Computed values

α-cristobalite SiO2(101) with single silanols (one OH per surface Si) at 4.9 per nm², reaction O-SiMe2(NMe2)* + H → O-SiMe(NMe2)* + CH4 (ligand's removal by a hydrogen atom; following O-H* + SiMe2(NMe2)2 → O-SiMe2(NMe2)* + HNMe2; the grafted Si is bonded to one O of the surface), cell cross-section 1.63 nm² parallel to the surface by ωB97M-V//r²SCAN+rVV10 with a CCSD(T) cluster correction (remark: not checked against measurements) → adsorption energy before reaction (negative if bound) 0.02 eV, reaction energy (from the separated reactants to the separated products) -0.55 eV, reaction energy (from the separated reactants to the adsorbed products, before desorption) -0.74 eV, desorption energy of the gaseous product 0.19 eV
InP (F-43m), N replacing P at the coherent twin interface with (111) twin plane, rotation-type twin, net charge 0, vs. the equivalent bulk site by PBEsol on rescaled r²SCAN geometries (VASP) (remark: not checked against measurements) → site energy (1.3 Å from the fault's middle towards the cation face, in hexagonal stacking) -0.013 eV, site energy (2.1 Å from the fault's middle towards the anion face, in cubic stacking) 0.009 eV